amorphous phase of InGaZnO4 (270 K/ps quench), H atom (of a hydroxyl; nearest O at 0.967 and 2.45 Å; its O has Ga at 1.94 Å (which has 5 O), Zn at 2.05 Å (5 O)) at interstitial H (charge -1; as a hydroxyl; nearest metals Zn at 2.4 Å, Ga at 2.4 Å, Ga at 2.8 Å, Ga at 3.4 Å and Ga at 3.6 Å) / HSE06 on r2SCAN geometries (remark: such values missed their lab check, which had only other elements; a learned potential made the glass; metals trap two of the electrons, and in HSE06 such forms are almost never as stable as charge +1; includes a lasting rearrangement of the glass) / nuclear quadrupole coupling constant C_Q of ²H: 0.300 MHz / EFG tensor asymmetry: 0.05
polar dissociation of an isolated Mo(C6H6)(CO)2 molecule to Mo(C6H6)(CO)⁻ and CO⁺ by electron impact / r2SCAN-D4//ωB97X-D3(BJ) (remark: not checked against measurements) / thermochemical threshold E_th(0 K): 15.35 eV
reaction Mo(EtCp)* + O* → Mo(cyclo[C(CH2CH2)CHCHCHCH])* + OH* on Mo(110) / rev-vdW-DF2 (remark: this method puts whole depositions too far uphill) / ΔE_rxn (species adsorbed separately): 0.67 eV
adsorbed Cu monomer on compressively strained Au(111) (3%, biaxial) / transition-state theory on RPBE with r2SCAN+rVV10's prefactor (remark: not checked against measurements; only a scale, as the barrier is under 3 kT) / surface-diffusion hop rate per path, lowest-barrier direction, 25 °C: 5.4e+11 s⁻¹ / surface-diffusion hop rate per path, lowest-barrier direction, 100 °C: 7.3e+11 s⁻¹ / surface-diffusion hop rate per path, lowest-barrier direction, 250 °C: 1e+12 s⁻¹ / surface-diffusion hop rate per path, lowest-barrier direction, 400 °C: 1.3e+12 s⁻¹
m-ZrO2(-111) hydroxylated with 4.5 bridging OH nm⁻², reaction O-H* + Hf(NO3)4 → O-Hf(NO3)3* + HNO3, simulation cell cross-section 1.33 nm² / r2SCAN+rVV10 (remark: the saddle may be that of another motion) / H–O separation at the saddle point for the bond that forms: 0.99 Å / Hf–O separation at the saddle point for the bond that forms: 1.90 Å / d_TS(O–H) of the bond cleaved in the reaction: 2.58 Å / minimum possible magnitude of the transition state's imaginary frequency: 26 cm-1
wz-AlN:Mg,Ti with 8.33% Mg and 8.33% Ti as percentages of all cation sites, (0001) film, equibiaxial strain 0%, one SQS realization (Al40Mg4Ti4N48), single polarization domain / DFT (PBEsol) (remark: the same calculation in r2SCAN+rVV10 missed its lab check) / effective thin-film piezoelectric coefficient d33,f (substrate-clamped, along the surface normal): 6.79 pm/V
cyclo[CH2CH2CH2CHCH] adsorbed on Al-terminated γ-TiAl(110) / detailed balance with unit sticking on optB88-vdW//rev-vdW-DF2 (remark: the same calculation in rev-vdW-DF2 missed its lab check on binding energies) / log10 of the desorption rate constant in s⁻¹ at 200 °C: 10.4 / log10 of the desorption rate constant in s⁻¹ at 300 °C: 11.3 / log10 of the desorption rate constant in s⁻¹ at 400 °C: 11.9
indium gallium oxide (amorphous, 3 In per 1 Ga), Ga atom (bonded to 4 O; 2.77 Å from the defect) at an O vacancy holding two H (charge 0; as two H on metals; the missing O was bonded to 1 In and 2 Ga; nearest metals Ga at 1.9 Å, Ga at 2.0 Å, In at 2.3 Å, In at 3.2 Å and Ga at 3.2 Å) / HSE06 on r2SCAN geometries (remark: such values missed their lab check; a learned potential made the glass) / nuclear quadrupole coupling constant C_Q of ⁷¹Ga: 21.2 MHz
amorphous SiO2 with 4.1 OH per 100 Å² of surface, reaction OH* + toluidine → C7H8N* + H2O (toluidine = p-toluidine), simulation cell cross-section 1.45 nm² / ωB97M-V//r2SCAN+rVV10 with a CCSD(T) cluster correction (remark: not checked against measurements; one patch of a glass that a learned potential made; the slab has a lower form) / final-state energy with products adsorbed, relative to reactants at infinite separation: -0.52 eV / ΔE_r for non-interacting reactants going to non-interacting products: -0.04 eV / product desorption energy: 0.48 eV
3R-MoS2 [R3m], Re on Mo's site / r2SCAN+rVV10 with HSE06 band edges / q_max (stable charge states): 1 e / lowest thermodynamically stable charge state: 0.00 e
Si(110) surface with every top-layer atom capped by a single H, recoil ejection of SiH from the surface, kick 25° from the outward normal at a random open azimuth to the group SiH as a whole, which has 3 Si-Si bonds to the surface and whose Si lies 1.22 Å below the highest atom, 1.25 nm² cell at 0 K / r2SCAN+rVV10 on r2SCAN geometries (remark: the same calculation in r2SCAN missed its lab check on differences between elements' cohesive energies) / unrelaxed binding energy of SiH (cost of removal as a neutral unit, all atoms fixed): 7.47 eV
the reaction RuOF* → RuO* + F* on Ru(0001) / RPBE//rev-vdW-DF2 (remark: this method puts whole depositions too far uphill) / ΔE_rxn (species adsorbed separately): 0.38 eV